Simulation summary

At the M11-L level, Ti2Pt3Ni3 (space group Pmmm) shows a calculated band gap Eg of 0.00 eV.